Calculated properties

Task: estimate the DFT (LDA) result for V,N-codoped polar orthorhombic ZrO₂ (Pca2₁) with V on 6.25% of cation sites and N on 3.12% of anion sites (stress-free, single Zr₃₀V₂O₆₂N₂ special quasirandom structure, collective polarization reversal through the Pbcm intermediate with oxygen crossing the cation planes) (remark: the same calculation in r2SCAN+rVV10 missed its lab check; real films switch at far lower fields).
Answer: homogeneous-switching coercive field from the path's steepest slope, forward 14.0 MV/cm and intrinsic coercive field from the maximum slope of the switching path, backward 13.9 MV/cm

Task: estimate the DFT (PBEsol) result for polar orthorhombic (Pca21) ZrO2 with Zn on 3.12% of the cation sites and compensating vacancies on 1.56% of the O sites ((111) film at 0% biaxial strain, one quasi-random Zr31ZnO63 cell, uniform polarization reversal with oxygen crossing the cation planes, through Pbcm) (remark: the same calculation in r2SCAN+rVV10 missed its lab check; real films switch at far lower fields).
Answer: homogeneous-switching coercive field from the path's steepest slope, forward 14.5 MV/cm and intrinsic coercive field from the maximum slope of the switching path, backward 13.9 MV/cm

Task: estimate the r2SCAN+rVV10 result for vacancy-compensated Lu-doped Pca2₁ ZrO₂, Lu on 6.25% of cation sites and vacancies on 1.56% of O sites (Zr₃₀Lu₂O₆₃ SQS (one configuration), (111) film strained biaxially by 0%, collective polarization reversal with role reversal of polar and spacer layers) (remark: this method missed its lab check; real films switch at far lower fields).
Answer: homogeneous-switching coercive field from the path's steepest slope, forward 7.8 MV/cm and intrinsic coercive field from the maximum slope of the switching path, backward 6.8 MV/cm

Task: estimate the r2SCAN+rVV10 result for Gd,F-codoped polar orthorhombic Hf₀.₅Zr₀.₅O₂ (Pca2₁) with Gd on 12.5% of cation sites and F on 6.25% of anion sites (stress-free cell, one SQS of composition Hf₁₄Zr₁₄Gd₄O₆₀F₄, uniform +P to -P reversal, polar ↔ spacer layers) (remark: this method missed its lab check; real films switch at far lower fields).
Answer: homogeneous-switching coercive field from the path's steepest slope, forward 13.8 MV/cm and intrinsic coercive field from the maximum slope of the switching path, backward 7.3 MV/cm

Task: estimate the DFT (r2SCAN) result for vacancy-compensated Sr-doped Pca2₁ Hf₀.₇₅Zr₀.₂₅O₂, Sr on 6.25% of cation sites and vacancies on 3.12% of O sites (stress-free cell, one SQS of composition Hf₂₃Zr₇Sr₂O₆₂, uniform +P to -P reversal, polar ↔ spacer layers) (remark: the same calculation in r2SCAN+rVV10 missed its lab check; real films switch at far lower fields).
Answer: homogeneous-switching coercive field from the path's steepest slope, forward 6.9 MV/cm and intrinsic coercive field from the maximum slope of the switching path, backward 2.8 MV/cm

Task: estimate the DFT (LDA) result for polar orthorhombic (Pca21) HfO2 with Sr on 3.12% of the cation sites and W on 3.12% of the cation sites (stress-free, one quasi-random Hf30SrWO64 cell, uniform polarization reversal with oxygen crossing the cation planes, through Pbcm) (remark: the same calculation in r2SCAN+rVV10 missed its lab check; real films switch at far lower fields).
Answer: homogeneous-switching coercive field from the path's steepest slope, forward 18.7 MV/cm and intrinsic coercive field from the maximum slope of the switching path, backward 21.7 MV/cm

Q: What does DFT (r2SCAN) give for wurtzite Zn0.67Mg0.33O with Sr on 16.7% of the cation sites (stress-free, one quasi-random Zn24Mg16Sr8O48 cell, uniform polarization reversal through the layered hexagonal structure) (remark: the same calculation in r2SCAN+rVV10 missed its lab check; real films switch at far lower fields)?
A: The homogeneous-switching coercive field from the path's steepest slope, forward is 12.8 MV/cm and the intrinsic coercive field from the maximum slope of the switching path, backward is 14.2 MV/cm.

Task: estimate the DFT (PBEsol) result for Pca2₁ HfO₂ with Sr on 6.25% and Nb on 12.5% of the cation sites (zero pressure, single Hf₂₆Nb₄Sr₂O₆₄ SQS realization, uniform (no nucleation or domain walls) switching through the tetragonal phase) (remark: the same calculation in r2SCAN+rVV10 missed its lab check; the tetragonal structure is distorted; real films switch at far lower fields).
Answer: homogeneous-switching coercive field from the path's steepest slope, forward 12.1 MV/cm and intrinsic coercive field from the maximum slope of the switching path, backward 14.6 MV/cm